crystal & space group & theory & K0 [GPa] \\
\hline
intermetallic V₃Mo₅ & #123 & DFT-HSE06 & 261 \\
ScBiO₄ (scandium bismuth oxide) & #13 & MACE-MPA-0 (machine-learned potential) & 137 \\
NaBaSeF & #129 & DFT-PBEsol & 40 \\
Li₂ScBS₄ & #82 & DFT-PBEsol & 49 \\
Co₂Si₃Ge & #224 & PET-OMAD-S (machine-learned potential) & 160 \\
intermetallic MgYAuGa & #216 & DFT-HSE06 & 76 \\
intermetallic LaPdPb & #186 & PET-OMAD-S (machine-learned potential) & 68 \\
CaZr₂SeO₈ & #65 & MACE-MPA-0 (machine-learned potential) & 159 \\
ScGe₂NbO₆ & #38 & PET-OMAD-S (machine-learned potential) & 90 \\
intermetallic SrMgAl₃ & #119 & DFT-HSE06 & 51 \\
BaSrBiBr (barium strontium bismuth bromide) & #166 & PET-MAD-S 1.6 (machine-learned potential) & 25 \\
Mg3ZrTi2Pd6 & Immm & EAM (force field) & 145 \\
Cu3BS4 & I-42m & DFT-HSE06 & 96 \\
KLaO₂ (potassium lanthanum oxide) & #194 & DFT-HSE06 & 70 \\
BaSrAsI & #160 & PET-OMat-S (machine-learned potential) & 23 \\
CoSiN₂ & #194 & DFT-PBEsol & 239 \\
TaP₂ (tantalum phosphide) & #2 & DFT-PBEsol & 177 \\
intermetallic Nb₂Fe & #164 & MACE-MPA-0 (machine-learned potential) & 197 \\
KRbMgZn₂Se₄ & #8 & DFT-PBEsol & 30 \\
Sr₂Cu₂SiGe & #187 & DFT-HSE06 & 56 \\
Ga₃In₂P₄Sb & #44 & DFT-PBEsol & 69 \\
NbWSi (niobium tungsten silicide) & #69 & PET-OMat-S (machine-learned potential) & 233 \\
Mg₄GeSe₅ & #87 & DFT-r2SCAN & 65 \\
Ag2HgSnS3Se & Cm & BEEF-vdW & 41 \\
RbLiSnCl₆ (rubidium lithium tin chloride) & #149 & PET-OMat-S (machine-learned potential) & 13 \\
AlGa₅N₆ (aluminum gallium nitride) & #146 & PET-OMAD-S (machine-learned potential) & 185 \\
HfNbN₂ (hafnium niobium nitride) & #51 & PET-OMat-S (machine-learned potential) & 281 \\
CoPdSi₂ (cobalt palladium silicide) & #26 & DFT-PBEsol & 189 \\
LiTiNO & P-6m2 & DFT-PBEsol & 185 \\
MgZnCdSe₂Te & #8 & DFT-PBEsol & 48 \\
Hf3Rh3Ni2B & P-62m & DFT-PBEsol & 218 \\
InAl₃O₆ (indium aluminum oxide) & #8 & SevenNet-0 (machine-learned potential) & 154 \\